DFT (LDA) gives a (010) film of Cs2HOCl (about 9 Å thick (on the ordered crystal's own axes)) an ionization potential of 4.91 eV. DFT-PBEsol gives the monoclinic Rb$_2$TiBr$_4$I$_2$ (010) surface in C2/m, no. 12 (7.5 Å film) an ionization potential of 6.12 eV. DFT-PBEsol predicts that the (100) surface of Cs2CaI4 in I4/mmm (9.1 Å film) has an ionization potential of 5.31 eV. DFT-HSE06 predicts that the (11-20) surface of CaHgBr2 in R-3m (14.5 Å film) (remark: doubtful: the result may owe much to the strain of another method's geometry) has an ionization potential of 4.89 eV. DFT-PBEsol gives a neutral sulfur-on-tin antisite (S$_{Sn}$) in a sheet of HfSnSSe$_3$ (24-atom cell) (remark: doubtful) an ionization potential of 6.11 eV. MS0 gives the monoclinic ordered PbS$_{0.75}$Se$_{0.25}$ (100) surface in P2$_1$/m, no. 11 (7.9 Å film) an ionization potential of 4.72 eV. vdW-DF3-opt1 gives a free-standing 2D crystal of hexagonal MoSeTe in P6$_3$mc, no. 186 (2 layers) (remark: doubtful) an ionization potential of 5.70 eV. DFT-HSE06 gives the monoclinic Ga$_3$NPSb (010) surface in Cm, no. 8 (5.6 Å film) an ionization potential of 5.54 eV. DFT (LDA) gives the monoclinic TlInF$_3$ (010) surface in C2/m, no. 12 (4.4 Å film) an ionization potential of 6.70 eV. vdW-DF2 predicts that a free-standing 2D crystal of rhombohedral lithium hafnium chloride in R-3, no. 148 (1 layer) has an ionization potential of 8.48 eV. DFT-HSE06 predicts that a free-standing 2D crystal of ordered W$_{0.5}$Mo$_{0.5}$S$_{1.5}$Se$_{0.5}$ (remark: doubtful) has an ionization potential of 6.30 eV. DFT-HSE06 gives a neutral vanadium-site vacancy (v$_{V}$) in a sheet of MgV$_2$O$_2$F$_8$ (26-atom cell) (remark: doubtful) an ionization potential of 10.26 eV. rMS-RPBEl gives the orthorhombic ordered PbSe$_{0.75}$Te$_{0.25}$ (100) surface in Imm2, no. 44 (15.5 Å film) an ionization potential of 4.17 eV. DFT-PBEsol predicts that the trigonal CaCu$_2$S$_2$ (11-20) surface in P-3m1, no. 164 (3.8 Å film) has an ionization potential of 4.12 eV. DFT-PBEsol predicts that the cubic FrTlCl$_3$ (110) surface in Fm-3m, no. 225 (11.7 Å film) has an ionization potential of 5.91 eV. HSEsol gives the rhombohedral CuBiS$_2$ (11-20) surface in R-3m, no. 166 (10.4 Å film) an ionization potential of 5.42 eV. DFT-HSE06 predicts that the orthorhombic ScIn$_2$N$_3$ (010) surface in Immm, no. 71 (4.6 Å film) has an ionization potential of 4.56 eV. HISS predicts that a (001) surface slab of BaMgS$_2$ (about 9 Å thick (on the ordered crystal's own axes)) has an ionization potential of 5.32 eV. DFT-HSE06 gives a free-standing 2D crystal of ordered HfS$_{0.5}$Se$_{1.5}$ an ionization potential of 6.32 eV. r2SCAN+D3(BJ) gives a sheet of ScSe2 in P-1 (2 layers) an ionization potential of 6.36 eV. DFT-PBEsol gives a (11-20) film of RbMgCrBr6 (about 10 Å thick, with Cl for the outermost Br) an ionization potential of 6.07 eV. HSE03 gives a free-standing 2D crystal of monoclinic Hf$_2$ZrSnS$_8$ in Pm, no. 6 (2 layers) an ionization potential of 7.03 eV. rMS-RPBEl gives a free-standing 2D crystal of trigonal nickel perrhenate in P-3m1, no. 164 (1 layer) an ionization potential of 7.86 eV. r2SCAN+D3(BJ) predicts that the trigonal strontium zinc oxide (10-10) surface in P3$_1$21, no. 152 (11.4 Å film) has an ionization potential of 4.51 eV.